Computed values

PBE gives HfTiZr2O8 [P1] an avg. distance from Ti to its 7 NNs of 2.141 angstrom.